{"compound": "melt-quenched amorphous InGaZnO₄ (quench rate 270 K/ps)", "system": "In atom (bonded to 5 O; to 4 O without the defect; 3.96 Å from the defect) at an O vacancy holding one H (charge +1; as H on metal; the missing O was bonded to 1 In and 3 Zn; nearest metals Zn at 1.9 Å, Zn at 2.3 Å, In at 2.6 Å, Zn at 2.9 Å and Ga at 3.2 Å)", "method": "LAK on r2SCAN geometries", "remark": "such values missed their lab check, which had only other elements; a learned potential made the glass; includes a lasting rearrangement of the glass", "indium-115 quadrupolar coupling C_Q [MHz]": -315}
{"compound": "am-In₂O₃", "system": "In atom (bonded to 6 O at 2.06 to 2.34 Å), no defects, quench #3", "method": "DFT (r2SCAN)", "remark": "such values missed their lab check, which had only other elements; a learned potential made the glass", "indium-115 quadrupolar coupling C_Q [MHz]": 204, "ηQ": 0.52}
{"compound": "amorphous indium zinc oxide with an atomic In:Zn ratio of 1:1", "system": "In atom (bonded to 6 O; 2.81 Å from the defect) at interstitial H (charge -1; as a hydroxyl; nearest metals In at 2.3 Å, In at 2.7 Å, Zn at 2.8 Å, In at 2.8 Å and Zn at 3.0 Å)", "method": "DFT (r2SCAN)", "remark": "such values missed their lab check, which had only other elements; a learned potential made the glass; it may ionize in a larger cell; metals trap two of the electrons, and in HSE06 such forms are almost never as stable as charge +1; includes a lasting rearrangement of the glass", "indium-115 quadrupolar coupling C_Q [MHz]": 193, "ηQ": 0.32}
{"compound": "amorphous indium gallium zinc oxide with an atomic ratio of In:Ga:Zn = 4:1:1", "system": "In atom (bonded to 6 O; 2.83 Å from the defect) at an O vacancy holding two H (charge +2; as one H on metal and a hydroxyl; the missing O was bonded to 2 In, 1 Ga and 1 Zn; nearest metals In at 1.6 Å, Ga at 2.4 Å, In at 2.5 Å, Zn at 2.8 Å and In at 3.7 Å)", "method": "HSE06 on r2SCAN geometries", "remark": "such values missed their lab check, which had only other elements; a learned potential made the glass", "indium-115 quadrupolar coupling C_Q [MHz]": 188}